Simulation summary

r2SCAN run on YTeF in Cmcm finished: mh* (harmonic average over directions) = 0.453 m₀, arithmetic mean of the Voigt and Reuss shear moduli = 25.21 GPa, E_Hill = 64.75 GPa, maximum zone-centre vibrational frequency of the computational cell = 428.8 cm⁻¹, ν (Hill average) = 0.284, speed of sound (longitudinal, polycrystalline) = 3.994 km s⁻¹
PBEsol run on Ti6InSn in P-6m2 finished: density of electronic states g(E) within roughly 0.2 eV on either side of the Fermi level = 0.909 states/eV per atom, arithmetic mean of the Voigt and Reuss shear moduli = 32.64 GPa, E_Hill = 89.92 GPa, stiffness matrix element C11 = 164.3 GPa, stiffness matrix element C12 = 121.0 GPa, stiffness matrix element C13 = 74.35 GPa
PBEsol run on Mn5Si in Cmmm, external pressure of 2 GPa (remark: without LO-TO splitting) finished: highest-frequency Γ mode without LO–TO splitting = 395 cm⁻¹
r2SCAN run on Mg2CdHgTe4 in P3m1, under biaxial strain of +2% in the (0001) plane, other dimensions fixed (remark: doubtful: two programs disagree under PBEsol) finished: calculated bandgap energy = 0.8 eV
PET-MAD-S 1.6 (machine-learned potential) run on K5NCl2 in R-3m finished: atomic volume = 30 Å³/atom
PBEsol run on Hf2PdN in R3m finished: ΔEf = -1.2 eV atom⁻¹
r2SCAN+D3(BJ)-ATM run on InGaV2O8 in C2/m finished: ΔEf = -2.3 eV atom⁻¹
r2SCAN+D4 run on Na2AgBr3 in Immm finished: electron effective mass = 0.32 m₀
r2SCAN run on Al4NP3 in R3m finished: electron effective mass = 0.23 m₀
r2SCAN run on SrCaRh4Sn4 in Cmmm finished: density of electronic states g(E) within roughly 0.4 eV on either side of the Fermi level = 0.421 states/eV per atom, maximum zone-centre vibrational frequency of the computational cell = 228.4 cm⁻¹, enthalpy of mixing ΔH_mix from the I4/mmm end members SrRh2Sn2 and CaRh2Sn2 = 1.961 meV per atom
r2SCAN run on CaAl in Cmcm (remark: doubtful: it relaxed to a cell whose proportions differ from the given one's by over 8%) finished: density of electronic states g(E) within roughly 0.2 eV on either side of the Fermi level = 0.493 states/eV per atom, ⟨vF⟩ = 5.783 10⁵ m/s
r2SCAN run on BeZn3S4 in P-43m finished: a-axis lattice constant = 5.259 Å, density ρ = 3.806 g/cm3, mean nearest-neighbour (NN) spacing = 2.213 Å